Calculated properties

MgIr4B3 (space group Pmmm) by DFT (r2SCAN) -> modulus of rigidity (G) 116 GPa, Young's modulus (Y) 301 GPa, negative ratio of transverse to axial strain 0.30, crystallographic density Dx 14.5 g/cc, bulk modulus 247 GPa, A^U 0.71
LaY2Sb3 (space group Immm) by r2SCAN+rVV10 -> electron occupation of the 5d subshell per lanthanum atom 2.0, electron occupation of the 4f subshell per lanthanum atom 0.2, La 4f-band center vs. EF (occupied states) -1.38 eV, electron occupation of the 4d subshell per yttrium atom 1.9, electron occupation of the 5s subshell per antimony atom 1.5, Sb 5s-band center vs. EF (occupied states) -8.86 eV
K4CaPu3O12 (space group Im-3m) by r2SCAN+U -> on-site magnetic moment m_Pu 1.97 μB
Y2Co3Ga (space group P63/mmc) by DFT (r2SCAN) -> total magnetic moment per atom 0.7 μB/atom
BaSr4Ca15 (space group P4/mmm) by DFT (r2SCAN) -> formation energy from the elements 0.0 eV/atom
Y3IrSn (space group Cmcm) by DFT (r2SCAN) -> electron occupation of the 4d subshell per yttrium atom 2.0, Y 4d-band center vs. EF (occupied states) -2.11 eV, electron occupation of the 5d subshell per iridium atom 8.1, Ir 5d-band center vs. EF (occupied states) -2.79 eV, electron occupation of the 5s subshell per tin atom 1.4, Sn 5s-band center vs. EF (occupied states) -7.52 eV
Cs2Hg3Ge2S8 (space group P-1) by r2SCAN+rVV10 -> stiffness coefficient c11 51.2 GPa, stiffness coefficient c12 15.3 GPa, stiffness coefficient c13 13.7 GPa, stiffness coefficient c22 32.3 GPa, stiffness coefficient c23 10.4 GPa, stiffness coefficient c33 31.0 GPa
Sc2ZrS3 (space group P63/mmc) by DFT (r2SCAN) -> hyperbolic bandwidth 0.00 eV, absorptive part ε2 of the interband dielectric function averaged from 800 to 2500 nm 45
C8H12FeKN8 (space group C2/c) by r2SCAN+rVV10 -> mh* (∥ a) 7.8 m0, hole eff. mass (b direction) 24 m0
PdP4F12 (space group I-43m) by r2SCAN+rVV10 -> energy separation ΔE to the next valence band 0.00 eV
LaIn2Ge (space group P4mm) by DFT (r2SCAN) (remark: metallic, and in good metals electrons carry most of the heat) -> electronic heat conductivity λe at 300 K by the Wiedemann–Franz–Lorenz law 25 W/m-K, K/μ 1.63, longitudinal wave velocity 3.85 km s⁻¹, transverse elastic wave velocity vt 2.24 km s⁻¹, vm 2.48 km s⁻¹, ΘD 249 K, minimum lattice thermal conductivity 0.52 W/m-K
C13H12S2 (space group P21212) by r2SCAN+rVV10 shifted to the HSE06 gap -> photon energy at which the direct absorption coefficient reaches 1 μm⁻¹ 4.43 eV, calculated E_onset − Eg 0.10 eV, photon energy at which the direct absorption coefficient reaches 10 μm⁻¹ 4.53 eV, coefficient of direct absorption for 589 nm light 0.00 per μm, ideal PCE at 0.5 μm absorber thickness (direct transitions only) 0.0 %
La2Pd3Zn6 (space group P-62m) by DFT (r2SCAN) -> DOS at EF 0.51 per eV per atom
Ba2Pd6ZnGe (space group C2/m) by DFT (r2SCAN) -> electron occupation of the 5p subshell per barium atom 6.0, Ba 5p-band center vs. EF (occupied states) -13.38 eV, electron occupation of the 4d subshell per palladium atom 9.5, Pd 4d-band center vs. EF (occupied states) -2.65 eV, electron occupation of the 3d subshell per zinc atom 10, Zn 3d-band center vs. EF (occupied states) -7.07 eV
Y2Ga9Al (space group P4/mmm) by DFT (r2SCAN) -> imaginary part of the interband dielectric function at 0.5 eV 174, imaginary part of the interband dielectric function at 0.75 eV 97, imaginary part of the interband dielectric function at 1 eV 80, imaginary part of the interband dielectric function at 1.25 eV 61, imaginary part of the interband dielectric function at 1.5 eV 55, imaginary part of the interband dielectric function at 2 eV 33
Sn2AsS (space group R-3m) by DFT (r2SCAN) -> As 4p-band center vs. EF (occupied states) -3.14 eV, electron occupation of the 3p subshell per sulfur atom 4.5, S 3p-band center vs. EF (occupied states) -3.59 eV
KLi6SbO6 (space group R-3m) by r2SCAN shifted to the HSE06 gap -> ordinary refractive index at 589 nm 1.74, refractive index n in the crystallographic c direction at λ = 589 nm 1.71
Fr2YCuBr6 (space group Fm-3m) by r2SCAN+rVV10 -> electron occupation of the 4d subshell per yttrium atom 1.7, electron occupation of the 3d subshell per copper atom 9.9, mean energy of the filled copper 3d states measured from the valence band edge -0.50 eV, electron occupation of the 4p subshell per bromine atom 5.5, mean energy of the filled bromine 4p states measured from the valence band edge -3.06 eV
NaV2Br6 (space group C2/m) by hybrid DFT (HSE06) -> calculated smallest valence-to-conduction band separation at the same k-point 1.10 eV
Ti3C2S (space group P63/mmc) by DFT (r2SCAN) -> 450 nm reflectance 41 %, 550 nm reflectance 40 %, 633 nm reflectance 47 %, 650 nm reflectance 48 %
Ca2SiSe4 (space group P21/m) by r2SCAN+rVV10 -> n-type DOS effective mass 0.65 m0, effective conduction band density of states (300 K) 1.3e+19 per cm³, energy of the next conduction band above the lowest one 0.12 eV, hole effective mass mp* 0.66 m0, hole density-of-states effective mass 0.85 m0, 300 K effective density of valence-band states NV 1.9e+19 per cm³
Pd3Te2 (space group R32) by DFT (r2SCAN) -> reflectance dip wavelength 620 nm, reflectance R(λ_dip) 55 %
TlFeTeO6 (space group P-31c) by r2SCAN+U -> volume 12 Å3/atom
C7H6ClNO3S (space group P21/c) by hybrid DFT (HSE06) -> calculated E_gap 2.9 eV